According to PET-OMAD-S (machine-learned potential), TaNb6WC4 (P3m1) (remark: without LO-TO splitting) has a highest Γ-point phonon frequency of 656 1/cm.
At the PET-OMat-S+D3(BJ) (machine-learned potential) level, Ba4PbSeI2 (P2/m) (remark: without LO-TO splitting) shows a highest Γ-point phonon frequency of 113 1/cm.
At the EAM (force field) level, Pt₂NiCu₂Al₅ (Cm) (remark: doubtful: it relaxed to a cell whose proportions differ from the given one's by over 8%; without LO-TO splitting) shows a highest Γ-point phonon frequency of 348 1/cm.
At the PBEsol level, TaPt2Al2Ge (I4/mmm) (remark: without LO-TO splitting) shows a highest Γ-point phonon frequency of 335 1/cm.
According to MACE-MPA-0+D3(BJ) (machine-learned potential), SnPtSSe₃ (Pm) (remark: without LO-TO splitting) has a highest Γ-point phonon frequency of 284 1/cm.
At the SevenNet-0 (machine-learned potential) level, TiTaMn₄ (F-43m) (remark: without LO-TO splitting) shows a highest Γ-point phonon frequency of 286 1/cm.
At the PET-OMAD-S (machine-learned potential) level, ordered In₀.₅Sc₀.₅N (Pmc2₁) (remark: without LO-TO splitting) shows a highest Γ-point phonon frequency of 597 1/cm.
According to PET-OMat-S (machine-learned potential), FeRhPdMn (I-4m2) (remark: doubtful: it relaxed to a cell whose proportions differ from the given one's by over 8%; without LO-TO splitting) has a highest Γ-point phonon frequency of 211 1/cm.
At the PBEsol level, BaGe₄O₉ (P321) (+1.6% biaxial (11-20) strain at constant perpendicular cell length) (remark: without LO-TO splitting) shows a highest Γ-point phonon frequency of 859 1/cm.
According to PBEsol, Sr₂BiI (R-3m) (remark: without LO-TO splitting) has a highest Γ-point phonon frequency of 131 1/cm.
At the rVV10 level, NbWMoS₆ (Cm) (remark: without LO-TO splitting) shows a highest Γ-point phonon frequency of 393 1/cm.
At the PBEsol level, RbAuSe (Cmcm) (remark: without LO-TO splitting) shows a highest Γ-point phonon frequency of 236 1/cm.
According to MACE-MPA-0 (machine-learned potential), TiV₅Cr₂ (I4/mmm) (remark: without LO-TO splitting) has a highest Γ-point phonon frequency of 293 1/cm.
At the HSE06+D3(BJ) level, ZrTaSTe3 (P3m1) (remark: without LO-TO splitting) shows a highest Γ-point phonon frequency of 320 1/cm.
According to SevenNet-l3i5 (machine-learned potential), Ba₃Zn₂Sn₄ (C2/m) (remark: without LO-TO splitting) has a highest Γ-point phonon frequency of 164 1/cm.
According to MACE-MPA-0 (machine-learned potential), ZrTaGaC (P3m1) (remark: without LO-TO splitting) has a highest Γ-point phonon frequency of 478 1/cm.
At the PET-OMat-S (machine-learned potential) level, ordered Sc₄RuZn₀.₅Cd₀.₅ (I4/mmm) (remark: without LO-TO splitting) shows a highest Γ-point phonon frequency of 273 1/cm.
According to PET-OMAD-S (machine-learned potential), CsGeBiBr6 (P312) (remark: without LO-TO splitting) has a highest Γ-point phonon frequency of 173 1/cm.
At the HSE06 level, Ta₅Pb (Cmmm) (remark: without LO-TO splitting) shows a highest Γ-point phonon frequency of 191 1/cm.
At the PET-OMAD-S (machine-learned potential) level, CsCl3 (R-3m) (remark: without LO-TO splitting) shows a highest Γ-point phonon frequency of 267 1/cm.
According to PBEsol, Tl₄MoS₄ (P-43m) (remark: without LO-TO splitting) has a highest Γ-point phonon frequency of 379 1/cm.
According to SevenNet-0 (machine-learned potential), Cr₃Rh₇ (C2/m) (remark: not the ground state; without LO-TO splitting) has a highest Γ-point phonon frequency of 220 1/cm.
At the HSE06 level, InAl₂As₂Sb (Cm) (remark: without LO-TO splitting) shows a highest Γ-point phonon frequency of 354 1/cm.
At the r2SCAN level, Cs₂UO₄ (I4/mmm) (+0.75% biaxial strain parallel to (001)) (remark: without LO-TO splitting) shows a highest Γ-point phonon frequency of 675 1/cm.